Computed values

When the (11-20) face of Co5Fe3 (P3m1, #156) (3.7 Å slab) is calculated with r2SCAN meta-GGA, the net spin moment is 2.3 μB/atom.
We ran SevenNet-l3i5 (machine-learned potential) on Cd2HgS2Se (Cmc21, #36) and found that its lowest zone-centre optic mode frequency (negative when imaginary) is 28.24 cm⁻¹.